First-principles data

When Pd₄AuS (#15) is calculated with DFT-r2SCAN, the EFG Vzz (S) is 1.33 ×10²¹ V/m², the asymmetry parameter of the electric field gradient at S is 0.91, the magnitude of e²qQ/h at the S site is 2.23 MHz and the S NQR frequency ν_NQR (highest line) is 1.26 MHz.
When YCu (Pm-3m) is calculated with DFT-r2SCAN, the reflectance at 450 nm is 35 %, the reflectance at 550 nm is 36 %, the reflectance at 633 nm is 49 % and the reflectance at 650 nm is 55 %.
We ran DFT-r2SCAN on La2PdN (Cmcm) and found that its real part of the dielectric function at 633 nm is -0.37 and its imaginary dielectric function ε2(633 nm) is 13.
We ran DFT-r2SCAN on Pd₃Te₂Se₆ (#148) and found that its total DOS at the Fermi energy calculated with SOC is 0.58 per eV per atom.
We ran r2SCAN+rVV10 on C₁₈H₁₀Cl₂O₂ (#2) and found that its hole effective mass mh* at 24° from the b* axis is 3.1 m_0, its hole mass along an axis tilted 4° from [011] is 5.3 m_0 and its hole mass 13° off the bc-plane normal is 24 m_0.
We ran DFT-r2SCAN on ordered Sr₀.₅Ca₁.₅Au (#26) and found that its intraband plasma frequency is 2.72 eV, its root mean square (RMS) electron velocity on the Fermi surface is 3.44 ×10⁵ m/s, its ρλ is 24.6 ×10⁻¹⁶ Ω m², its minimum plasma frequency is 2.50 eV, its plasma frequency along the direction where it is highest is 3.06 eV and its figure of merit ρλ along the optimal transport axis is 21.2 ×10⁻¹⁶ Ω m².
We ran DFT-r2SCAN on Y₂ScAuO (#123) and found that its real part of the dielectric function at 633 nm is 2.8 and its imaginary dielectric function ε2(633 nm) is 17.
When Hf₂NiPdSn₂ (#6) is calculated with DFT-r2SCAN, the VB1–VB2 splitting is 0.01 eV.
When Ca2RhPtN (P4/mmm) is calculated with DFT-HSE06, the calculated band gap Eg is 0.00 eV.
When Ba₆MgIn₃ (#11) is calculated with DFT-r2SCAN, the average partial charge on barium by Bader partitioning is 0.95 e, the average partial charge on magnesium by Bader partitioning is -1.08 e and the average partial charge on indium by Bader partitioning is -1.55 e.
When Ba₂La₂NiW₂O₁₂ (#166) is calculated with r2SCAN+U, the distance between the nearest tungsten and oxygen atoms is 1.85 Å, the distance between the nearest nickel and oxygen atoms is 2.04 Å, the distance between the nearest lanthanum and oxygen atoms is 2.62 Å and the distance between the nearest barium and oxygen atoms is 2.80 Å.
When Tl₆MoBr₁₂ (#2) is calculated with r2SCAN+rVV10, the DOS-weighted average of E − EF over occupied Br 4p states is -2.35 eV.
When Rh₁₂ZnB₆ (#204) is calculated with DFT-r2SCAN, the K0 is 233 GPa.
We ran DFT-r2SCAN on LaNi₂Si (#194) and found that its average partial charge on lanthanum by Bader partitioning is 1.45 e, its average partial charge on nickel by Bader partitioning is -0.62 e and its average partial charge on silicon by Bader partitioning is -0.21 e.
We ran DFT-r2SCAN on Y₂RuSi₂ (#127) and found that its mean interband ε″ (800–2500 nm) is 22.
When LiAgInF₆ (#102) is calculated with r2SCAN shifted to the HSE06 gap, the calculated energy difference ΔE (absorption onset minus band gap) is 0.04 eV, the optical absorption edge at 10 μm⁻¹ (direct transitions only) is 3.22 eV, the direct absorption coefficient at 589 nm is 0.00 per μm and the ideal solar conversion efficiency of a 0.5 micron thick PV cell without phonon-assisted absorption is 3.5 %.